{"formula": "diffusion of zinc in bulk ruthenium", "xc": "RPBE", "remark": "the same calculation in r2SCAN missed its lab check", "activation energy including any defect formation [eV]": 4.40}
{"formula": "Ru grain-boundary diffusion in the Σ = 11 (113)[1-10] symmetric tilt GB of FCC Rh", "xc": "RPBE", "remark": "the same calculation in r2SCAN missed its lab check; not relaxed in its magnetic state", "activation energy including any defect formation (along [33-2]) [eV]": 3.32, "activation energy in the easiest direction minus the bulk's [eV]": -1.35, "activation energy in the easiest direction minus the bulk's, plus the segregation energy [eV]": -1.36}
{"formula": "B diffusion along the Σ3 (111)[1-10] symmetric tilt grain boundary in fcc Cu", "xc": "DFT-PBEsol", "remark": "the same calculation in r2SCAN missed its lab check", "activation energy including any defect formation (along [1-10]) [eV]": 0.75, "activation energy including any defect formation (along [11-2]) [eV]": 0.75, "activation energy in the easiest direction minus the bulk's [eV]": -0.23, "activation energy in the easiest direction minus the bulk's, plus the segregation energy [eV]": -0.22}
{"formula": "diffusion of oxygen in bulk iridium", "xc": "rev-vdW-DF2", "remark": "the same calculation in r2SCAN missed its lab check", "activation energy including any defect formation [eV]": 2.54}